Calculated properties

The (100) facet of HfN$_3$Zr$_2$ (P2$_1$/m) (16.8 Å film) was studied in PBE, where its density of states N(E) averaged over approximately E$_F$ ± 0.2 eV equals 0.419 states/eV per atom.
Within r²SCAN, the (111) facet of Au$_3$Cu (Pm$\bar{3}$m) (9.2 Å film) (remark: doubtful) is found to have a density of states N(E) averaged over approximately E$_F$ ± 0.2 eV of 0.288 states/eV per atom.
Within PW91, the (110) facet of AlCrMo (I4mm) (4.4 Å film) (remark: doubtful) is found to have a density of states N(E) averaged over approximately E$_F$ ± 0.2 eV of 1.060 states/eV per atom.
The (11$\bar{2}$0) facet of GaInLi$_3$ (R3m) (4.5 Å film) was studied in PBEsol, where its density of states N(E) averaged over approximately E$_F$ ± 0.2 eV equals 0.343 states/eV per atom.
The (110) surface of Ni (Fm-3m) (4.9 Å film) was studied in PBEsol, where its density of states N(E) averaged over approximately E$_F$ ± 0.2 eV equals 2.095 states/eV per atom, its degree of spin polarisation around E$_F$ equals -83.83 % and its largest local magnetic moment (spin contribution) equals 0.727 μ_B.
Within PBE, the (110) facet of Heusler MnNi$_2$Sn (4.2 Å film) is found to have a density of states N(E) averaged over approximately E$_F$ ± 0.2 eV of 0.699 states/eV per atom, a degree of spin polarisation around E$_F$ of -14.50 % and a largest local magnetic moment (spin contribution) of 3.955 μ_B.
The (001) surface of GeSb (Fm-3m) (5.7 Å film) was studied in LDA, where its density of states N(E) averaged over approximately E$_F$ ± 0.2 eV equals 0.366 states/eV per atom.
Within PBE, WC-type MoN is found to have a density of states N(E) averaged over approximately E$_F$ ± 0.2 eV of 0.559 states/eV per atom and a mean Fermi velocity ⟨v$_F$⟩ of 6.146 10⁵ m/s.
The (100) facet of Al$_2$CoNi (Pmma) (8.1 Å film) was studied in r²SCAN, where its density of states N(E) averaged over approximately E$_F$ ± 0.2 eV equals 0.459 states/eV per atom.
The (10$\bar{1}$0) facet of O1-LiS$_2$Ti (14.7 Å film) was studied in PBE, where its density of states N(E) averaged over approximately E$_F$ ± 0.2 eV equals 0.515 states/eV per atom.
Within PBEsol, the (110) facet of L21 FeRu$_2$Sn (8.7 Å film) is found to have a density of states N(E) averaged over approximately E$_F$ ± 0.2 eV of 1.039 states/eV per atom, a degree of spin polarisation around E$_F$ of 23.66 % and a largest local magnetic moment (spin contribution) of 2.918 μ_B.
Within PBE, the (110) facet of MnNNb (I4$_1$md) (4.5 Å film) is found to have a density of states N(E) averaged over approximately E$_F$ ± 0.2 eV of 0.687 states/eV per atom and a degree of spin polarisation around E$_F$ of -32.74 %.
Within PBE, the (111) facet of NiSi$_2$ (Fm$\bar{3}$m) (9.4 Å film) is found to have a density of states N(E) averaged over approximately E$_F$ ± 0.2 eV of 0.349 states/eV per atom.
Within r²SCAN, the (100) facet of PdSn (Pnma) (12.2 Å film) (remark: doubtful) is found to have a density of states N(E) averaged over approximately E$_F$ ± 0.2 eV of 0.360 states/eV per atom.
The (100) facet of B$_2$CLuNi$_2$ (I4/mmm) (5.1 Å film) was studied in PBE, where its density of states N(E) averaged over approximately E$_F$ ± 0.2 eV equals 0.520 states/eV per atom.
Within PBEsol, the (110) facet of Heusler Fe$_2$SnTi (Fm$\bar{3}$m) (6.3 Å film) (remark: doubtful) is found to have a density of states N(E) averaged over approximately E$_F$ ± 0.2 eV of 1.403 states/eV per atom.
The (100) surface of MnP-type CrP (Pnma) (10.7 Å film) was studied in LDA (remark: doubtful), where its density of states N(E) averaged over approximately E$_F$ ± 0.2 eV equals 0.967 states/eV per atom, its degree of spin polarisation around E$_F$ equals -8.49 % and its largest local magnetic moment (spin contribution) equals 1.212 μ_B.
Hf4PdCd (C2/m) was studied in r²SCAN, where its density of states N(E) averaged over approximately E$_F$ ± 0.2 eV equals 0.449 states/eV per atom.
The (100) facet of Cu$_2$Ni (Immm) (5.0 Å film) was studied in PBE (remark: doubtful), where its density of states N(E) averaged over approximately E$_F$ ± 0.2 eV equals 0.779 states/eV per atom.
The (110) surface of Si2SnGe (P4/mmm) (8.2 Å film) was studied in PBEsol (remark: doubtful), where its density of states N(E) averaged over approximately E$_F$ ± 0.2 eV equals 0.525 states/eV per atom.
Within PBE, the (11$\bar{2}$0) facet of BNbSi$_2$ (R3m) (6.2 Å film) is found to have a density of states N(E) averaged over approximately E$_F$ ± 0.2 eV of 0.279 states/eV per atom.
Within revPBE, the (10$\bar{1}$1) facet of Ag$_2$Au (P$\bar{3}$m1) (4.8 Å film) is found to have a density of states N(E) averaged over approximately E$_F$ ± 0.2 eV of 0.312 states/eV per atom.
Within PBEsol, the (0001) facet of hexagonal Ni$_3$Sn (10.6 Å film) (remark: doubtful) is found to have a density of states N(E) averaged over approximately E$_F$ ± 0.2 eV of 0.903 states/eV per atom.
AsBaFe$_2$P (I4mm) was studied in PBE, where its density of states N(E) averaged over approximately E$_F$ ± 0.2 eV equals 0.583 states/eV per atom.